First-principles data

We ran DFT-PBEsol on a substitutional Zn dopant (ZnRe) in hexagonal close-packed rhenium (1 of 36 replaced) and found that its density of states within about 0.4 eV of the Fermi level is 0.837 states/eV per atom.
We ran DFT-PBE on F at the O position (FO) (next to 2 Ir and 1 Ti) in TiIr2NbO8 [Cmmm, no. 65] (1 of 16 replaced) and found that its density of states within about 0.4 eV of the Fermi level is 0.296 states/eV per atom.
When Be4MnRu [P6_3mc, no. 186] is calculated with DFT-PBE, the density of states within about 0.4 eV of the Fermi level is 0.416 states/eV per atom, the spin polarisation near the Fermi level is 39.53 % and the largest spin moment on one atom is 2.656 μB.
When B at the C position (BC) (next to 4 Nb and 2 Ta) in ordered Ta0.6Nb0.4C [I4/mmm, no. 139] (20% B doping) is calculated with WC, the density of states within about 0.4 eV of the Fermi level is 0.332 states/eV per atom.
We ran r2SCAN+rVV10 on Al substituting for Sn in Fe3Sn [P63/mmc] (1 in 6) and found that its density of states within about 0.4 eV of the Fermi level is 0.517 states/eV per atom, its spin polarisation near the Fermi level is -27.42 %, its net spin moment of the cell is 44.92 μB and its largest spin moment on one atom is 2.619 μB.
We ran DFT (LDA) on Br at the Se position (BrSe) (site 3 of 3) in ordered TaS0.5Se1.5 [P3m1, no. 156] (1 of 12 replaced) and found that its density of states within about 0.4 eV of the Fermi level is 0.546 states/eV per atom.
When BaSrRuO4 [I4mm, no. 107] is calculated with DFT-PBE, the density of states within about 0.4 eV of the Fermi level is 0.526 states/eV per atom.
When Hf6NbVN8 [P2/m, no. 10] is calculated with DFT-PBE, the density of states within about 0.4 eV of the Fermi level is 0.353 states/eV per atom, the spin polarisation near the Fermi level is 8.42 % and the largest spin moment on one atom is 1.508 μB.
We ran DFT-PBE on the neutral Ru vacancy (VRu) in ruthenium aluminide [P4/mmm, no. 123] (-2.4% biaxial strain in the (001) plane, 32-atom supercell) and found that its density of states within about 0.4 eV of the Fermi level is 0.697 states/eV per atom.
We ran DFT (r2SCAN) on a neutral V-on-W antisite in W2TiVO8 [Immm] (36-atom cell) (remark: not the ground state) and found that its density of states within about 0.4 eV of the Fermi level is 0.272 states/eV per atom, its spin polarisation near the Fermi level is 63.93 %, its net spin moment of the cell is 9.969 μB and its largest spin moment on one atom is 1.630 μB.
When a neutral Li-on-In antisite (next to 4 Ag, 3 In and 7 Li) in Li2AgIn2 [R3m] (35-atom cell) is calculated with DFT-PBE, the density of states within about 0.4 eV of the Fermi level is 0.251 states/eV per atom.
When I substituting for Te in TaMoSe3Te [P3m1] (1 in 4) is calculated with DFT-PBE, the density of states within about 0.4 eV of the Fermi level is 0.312 states/eV per atom.
When HfScB4 [Immm, no. 71] is calculated with DFT-PBEsol, the density of states within about 0.4 eV of the Fermi level is 0.194 states/eV per atom, the shear modulus (Hill average) is 236.8 GPa, the Young's modulus (Hill average) is 531.6 GPa, the highest zone-centre vibration of the computed cell is 825.5 cm⁻¹, the Drude plasma energy (mean over directions) is 5.395 eV and the resistivity times mean free path, ρλ (mean over directions) is 12.67 10⁻¹⁶ Ω m².
When Sb at the Ge position (SbGe) in GeSi4C [P3m1, no. 156] (1 of 4 replaced) is calculated with LAK, the density of states within about 0.4 eV of the Fermi level is 0.102 states/eV per atom.
We ran DFT (r2SCAN) on C15 TiCo2 [Fd-3m, no. 227] and found that its density of states within about 0.4 eV of the Fermi level is 1.321 states/eV per atom.
When Pt at the Ni position (PtNi) in nickel monosilicide [Pmmn, no. 59] (1 of 16 replaced) is calculated with DFT (r2SCAN), the density of states within about 0.4 eV of the Fermi level is 0.255 states/eV per atom.
We ran DFT-PBE on Y2PBr3 [P4/mmm, no. 123] (remark: doubtful) and found that its density of states within about 0.4 eV of the Fermi level is 0.254 states/eV per atom.
We ran DFT-PBEsol on V substituting for Cr in W2MoCrN4 [P-3m1] (1 in 4) and found that its density of states within about 0.4 eV of the Fermi level is 0.464 states/eV per atom, its net spin moment of the cell is 0.014 μB and its largest spin moment on one atom is 0.029 μB.
We ran DFT-PBEsol on HfTiGe2Si2 [F222, no. 22] and found that its density of states within about 0.4 eV of the Fermi level is 0.352 states/eV per atom.
When P substituting for Se (next to 3 Mo) in MoVS2Se2 [P3m1] (1 in 8) is calculated with DFT (LDA), the density of states within about 0.4 eV of the Fermi level is 0.465 states/eV per atom, the spin polarisation near the Fermi level is -13.32 %, the net spin moment of the cell is 2.761 μB and the largest spin moment on one atom is 0.788 μB.
We ran r2SCAN+D3(BJ)-ATM on Mo substituting for Nb (site 2 of 2) in NbSiC2 [P3m1] (1 in 8) and found that its density of states within about 0.4 eV of the Fermi level is 0.289 states/eV per atom.
We ran revPBE on TaNbVN3 [P3m1, no. 156] and found that its density of states within about 0.4 eV of the Fermi level is 0.145 states/eV per atom.
When Y at the Hf position (YHf) in L12 HfIr3 (1 of 8 replaced) is calculated with DFT (r2SCAN), the density of states within about 0.4 eV of the Fermi level is 0.688 states/eV per atom.
When Ga4N2PAs [P3m1, no. 156] is calculated with RPBE, the density of states within about 0.4 eV of the Fermi level is 0.074 states/eV per atom.